Calculated properties

HISS run on interstitial hydrogen in amorphous indium gallium zinc oxide (In:Ga:Zn = 2:1:3), 162-atom sample no. 1, Fermi level at the conduction band minimum, against ½H2 (remark: a learned potential made the glass; not checked against measurements) finished: formation energy at the most stable site (charge +1) = -1.06 eV, formation energy at the most stable site (charge -1, counting only the hydride at -1) = 0.24 eV
PBEsol + Landauer transport run on (20-25) twin–matrix interface in TaN (structure type WC) (remark: the same calculation in r2SCAN missed its lab check on pure metals' clean boundaries; sensitive to the cell, as the crystal has few channels) finished: specific resistance = 85.7 fΩ m², mean electron reflection probability = 74.9 %, Landauer conductance per area = 0.008737 ×10¹⁵ S/m²
r²SCAN+rVV10 run on a-SiN:H with 20 at.% H (Si44N62H26 model), reaction Si-H + NH3 → Si-NH2 + H2 of one molecule with one Si-H bond, at one 1.48 Å bond picked as typical, with the attacked Si bonded to H at 1.48, N at 1.73, N at 1.74 and N at 1.81 Å, and the leaving H to 1 Si, at the transition state (remark: the glass is a bond-switching model) finished: imaginary wavenumber with the rest of the glass held still = 245 cm-1, distance from the attacked Si to the leaving H = 2.54 Å, distance from the attacked Si to the molecule's N = 1.84 Å, distance from the molecule's N to the transferred H = 1.14 Å, distance from the leaving H to the transferred H = 1.22 Å
DFT (r2SCAN) run on Ru (P63/mmc), under a constant hydrostatic pressure of 4 GPa, in tension along [0001], other stresses relaxed, stress and strain counted from the hydrostatic state (remark: past the first instability in r2SCAN) finished: shortest Ru-Ru distance (among the unstrained crystal's neighbours, at the highest stress) = 2.62 Å, longest Ru-Ru distance (among the unstrained crystal's neighbours, at the highest stress) = 2.92 Å
DD-RSH-CAM run on cubic BAs, Si in an interstitial position finished: distance from the Si atom to its nearest neighbour, B (charge +2) = 2.07 Å, distance from the Si atom to its nearest neighbour, B (charge 0) = 1.90 Å, distance from the Si atom to its nearest neighbour, B (charge -1) = 1.95 Å
RPBE//rev-vdW-DF2 run on atomic Cl adsorbed on Mo/Si-terminated tetragonal MoSi2(110) (remark: the same calculation in rev-vdW-DF2 missed its lab check on binding energies) finished: harmonic free energy of adsorption at 10 Pa (200 °C) = -2.29 eV, harmonic free energy of adsorption at 10 Pa (300 °C) = -2.09 eV, harmonic free energy of adsorption at 10 Pa (400 °C) = -1.89 eV
ωB97M-V//ωB97X-D3(BJ) run on unimolecular decomposition GaCl(PH3)⁻ → PH3 + GaCl⁻ in vacuum (remark: not checked against measurements) finished: dissociation energy at 0 K = 0.12 eV
rev-vdW-DF2 run on BCl3* → BCl2* + Cl* on Mo(321) precovered with 23.4 B/nm², 1.11 nm² cell (remark: this method missed its lab check on clean surfaces' barriers; the layer has a lower arrangement that the search missed; the saddle has no imaginary mode on a rigid slab; the surface itself rearranges; counts from the reactant's rearranged layer; the clean surface was searched harder than the layer) finished: energy of the transition state less that on the clean surface, both relative to the gas = 1.40 eV
RPBE run on Σ9 (114)[1-10] symmetric tilt boundary in fcc Ag (remark: the same calculation in r2SCAN missed its lab check; a lower structure may exist; may depend on the cell's size) finished: grain boundary energy = 0.278 J/m²
transition-state theory on r²SCAN+rVV10 run on non-crystalline HfO2 with 6.7 surface OH groups per square nanometer, reaction O-H* + MoO2Cl2 → O-MoO2Cl* + HCl at a full inhibitor layer of trimethoxy(propyl)silane (bound by Si(nPr)(OMe)3 + H* → SiC5H13O2* + CH4O; 2.5 per nm²), 1.19 nm² cell, gas at 10 Pa (remark: not checked against measurements; from a constrained structure, not a true saddle; one patch of a glass that a learned potential made; with estimated vibrations) finished: Arrhenius activation energy of the reaction from the adsorbed state (400 °C) = 0.79 eV, log10 of the prefactor of the reaction from the adsorbed state in s⁻¹ (400 °C) = 11.7, log10 of the rate constant of the reaction from the adsorbed state in s⁻¹ (400 °C) = 5.8, log10 of the reaction probability per collision (400 °C) = -8.8
ωB97M-V//ωB97X-D3(BJ) run on gaseous IrCp(thf), name: (cyclopentadienyl)(tetrahydrofuran)iridium (remark: a ground state's spin is unsure) finished: electronic energy of the singlet relative to the triplet = 0.27 eV
r²SCAN+rVV10 run on W6/Al(111), lowest heaped or upright form finished: shortest W-W distance within the cluster = 2.42 Å, shortest distance to a surface Al atom = 2.53 Å, net Hirshfeld spin moment on the cluster = 0.0 μB, adhesion energy against the free cluster frozen in this shape (positive if bound) = 14.64 eV
r²SCAN-D4/SMD//B3LYP-D4 run on the aqueous cleavage of the Ge-O bond of GeF3-OGe(OH)3 (a cluster model of GeO2) by H3PO4, 3 further explicit waters, etchant at 1 mol/L, associative path (remark: this method missed its lab check) finished: Gibbs energy of the fourth transition state relative to the separated reactants (Ge-O breaks, 25 °C) = -22.7 kJ/mol, Gibbs energy of the product complex relative to the separated reactants (25 °C) = -62.7 kJ/mol
DFT (r2SCAN) run on a-In–Ga–Zn–O with cation ratio In:Ga:Zn = 2:3:1, O atom (neighbours Ga at 1.87 Å (which has 4 O), In at 2.09 Å (4 O), In at 2.14 Å (5 O); 2.57 Å from the defect) at an O vacancy holding one H (charge 0; as H on metal; the missing O was bonded to 2 In, 1 Ga and 1 Zn; nearest metals In at 1.9 Å, In at 2.0 Å, In at 2.6 Å, In at 2.8 Å and Ga at 3.4 Å) (remark: not checked against measurements; a learned potential made the glass; this form is never the stable one in HSE06) finished: isotropic ¹⁷O hyperfine coupling = -63.1 MHz, principal ¹⁷O hyperfine value (smallest in size) = -48.9 MHz, principal ¹⁷O hyperfine value (middle in size) = -49.1 MHz, principal ¹⁷O hyperfine value (largest in size) = -91.4 MHz
DFT (LDA) run on AbC AbC-stacked parallel SnSe2-on-HfSe2 heterobilayer, sites lettered from the bottom, anions in capitals, strained to a common lattice (remark: not checked against measurements) finished: valence band maximum relative to the vacuum above = -5.776 eV, conduction band minimum relative to the vacuum above = -5.479 eV
hybrid DFT (HSE06) run on GeSi3 (P-4m2), I incorporated on the Ge sublattice, an ordered alloy (remark: a charge may not be stable; this method missed its lab check on levels) finished: zero phonon line (electron capture at charge +2) = 0.64 eV, relaxation energy (electron capture at charge +2) = 0.04 eV, emission peak if radiative (electron capture at charge +2) = 0.60 eV, emission width at 300 K (electron capture at charge +2) = 0.11 eV